- gaseous As4⁺, doublet, cation of: tetraarsenic: ωB97X-D3(BJ) partial charge per As atom (Hirshfeld) 0.25 e, Hirshfeld spin population on each As atom 0.25